Calculated properties

transition-state theory on HSE06-D3(BJ)//r2SCAN+rVV10 run on clean Si0.5Ge0.5(001)-2×1, strained to the lattice of Si (−2.0%), reaction GeH4(g) → GeH3* + H* (dissociative adsorption) at the two atoms of one dimer (bare Ge and bare Ge), 2.36 nm² cell (remark: r2SCAN+rVV10 missed its lab check on barriers; one random arrangement of the alloy) finished: log10 k (s⁻¹) for barrier crossing from the adsorbed state, 800 °C = 9.0, log10 k (s⁻¹) for barrier crossing from the adsorbed state, 1000 °C = 9.5
harmonic transition-state theory on r2SCAN+rVV10//rev-vdW-DF2 run on Rh(CF3C(O)CC(CF3)O)* → Rh* + CF3C(O)CC(CF3)O* on Rh(211) (remark: the same calculation in rev-vdW-DF2 missed its lab check on barriers; an earlier saddle may be higher; the slab's lower magnetic state isn't used) finished: log10(k1/s⁻¹), forward step, T = 200 °C = 7.5, log10(k1/s⁻¹), forward step, T = 300 °C = 8.4, log10(k1/s⁻¹), forward step, T = 400 °C = 9.1, common logarithm of the rate constant of the back reaction in s⁻¹ per site, at 300 °C and unit coverages = 9.7
LAK on r2SCAN geometries run on InAs (F-43m) with Ge on 6.25% of the As sites (1.1×10²¹ cm⁻³), periodic array of neutral dopants, at the undoped r2SCAN+rVV10 lattice, no spin-orbit coupling (remark: the same calculation in HSE06 missed its lab check) finished: computed doping-induced band gap change between the host-like band edges = -0.061 eV
DFT-HSE06 run on monoclinic HfO2 in P21/c, No. 14, S_O center, charge +1, spin 1/2, on the O site with 3 Hf at a mean 2.08 Å, about C1 symmetry, nucleus: Hf with 6 O at 2.05 to 2.25 Å and 1 S at 2.43 Å, 2.43 Å from the atom with the most spin (remark: this charge is never the stable one; the isotropic part lacks core polarization) finished: ¹⁷⁷Hf A-tensor eigenvalue of smallest magnitude = 4.36 MHz, ¹⁷⁷Hf A-tensor eigenvalue of intermediate magnitude = 5.08 MHz, ¹⁷⁷Hf HFC principal value Aii (greatest in magnitude) = 14.0 MHz
ωB97M-V//r2SCAN+rVV10 run on bare a-InGaZnO4 slab, etch step (*F)2(*O)2(*OH)Zn → the surface without it + ZnF2(g) (ZnF2 leaving; once the site has reacted with 2 HF), in-plane supercell area: 1.16 nm2 (remark: not checked against measurements; one patch of a glass that a learned potential made; other bonds change too) finished: E_rxn to the isolated products = 2.99 eV
r2SCAN + Boltzmann transport with a constant relaxation time run on delafossite CoPdO2 in R-3m, r2SCAN structure (remark: this method missed its lab check on Hall coefficients for a constant mean free path; the mean Hall coefficient's sign depends on the scattering that is assumed; so anisotropic that a polycrystal's value can lie far from the mean; numerically unsure, as it hardly conducts in one direction) finished: 295 K ordinary Hall coeff. (low field, B along a, − for electrons, + for holes) = 6.95 ×10⁻¹⁰ m³/C, initial slope dρ_H/dB of the ordinary Hall resistivity at 295 K for B ∥ c (negative if electron-like) = -2.53 ×10⁻¹⁰ m³/C, direction-averaged initial slope dρ_H/dB of the ordinary Hall resistivity at 295 K (negative if electron-like) = 3.79 ×10⁻¹⁰ m³/C
r2SCAN+rVV10//rev-vdW-DF2 run on the reaction CH3* → CH2* + H* on Ir(111) precovered with 7.8 CH3 per nm², 1.03 nm² cell (remark: the same calculation in rev-vdW-DF2 missed its lab check on clean surfaces' barriers; the layer rearranges into a higher form than its reference, and a lower one may exist; an adsorbed state may be short-lived) finished: reverse Ea relative to isolated adsorbed products = 0.34 eV
transition-state theory on optB88-vdW//r2SCAN+rVV10 run on bare Ru(0001) surface, tetrakis(dimethylamido)hafnium adsorbed on a full inhibitor layer of butylphosphonic acid (bound by BuPO3H2 → PC4H10O3* + ½ H2; 5.7 per nm²), 1.57 nm² slab cell, gas phase at 10 Pa (remark: not checked against measurements; the reference layer relaxed to a lower form; with estimated vibrations) finished: log₁₀ of the equilibrium fractional surface coverage of the undissociated molecule at 250 °C, reactions excluded = -6.8
DFT-r2SCAN run on AlIr in Pm-3m, No. 221, N at a vacancy trap on the Ir sublattice, N coordinated by 4 Al and 1 Ir (remark: not checked against measurements; the real crystal is probably full of vacancies, unlike this ideal one) finished: vacancy trapping energy of interstitial nitrogen neglecting zero-point energy (positive when trapping is favorable) = 2.50 eV, binding energy Eb between the vacancy and the N interstitial (zero-point vibrations included, positive if binding is favourable) = 2.50 eV
RPBE run on N diffusion along the Σ3(112)[1-10] symmetric tilt GB in bcc Mo (remark: the same calculation in r2SCAN missed its lab check) finished: segregation energy referenced to the solute's lowest-energy site in bulk Mo (negative values favor segregation) = -1.34 eV
r2SCAN+rVV10 run on atomic Cl adsorbed on fluorinated α-Al2O3(0001), with 5.1 terminal F and 5.1 bridging F per nm², adsorbate density 0.73 nm^-2 finished: E_def(surface) = 0.35 eV, interaction energy (E_int) of the distorted fragments, adsorbate and surface = -0.94 eV, E_ads,nl (nonlocal dispersion part of the adsorption energy) = -0.15 eV, change in zero-point energy upon adsorption = 0.02 eV, top harmonic vibrational wavenumber of the adsorbate = 165 cm^-1
r2SCAN+rVV10 on rescaled r2SCAN geometries run on Al2Cu in I4/mcm, No. 140, P_i center, ground-state site, P source: PH3, by-product: H2 (remark: not checked against measurements) finished: heat of solution without zero-point correction = 0.96 eV, solution energy including r2SCAN zero-point energy = 0.78 eV